DFT results

When chd adsorbed on Rh(111) precovered with 2.5 Me-amd per nm² (1.57 nm² cell, Me-amd: N,N'-dimethylacetamidinate, chd: 1,3-cyclohexadiene) is calculated with rev-vdW-DF2, the closest C(ads)–Rh(surf) contact is 2.12 Å and the longest C-C bond length in the adsorbate is 1.53 Å.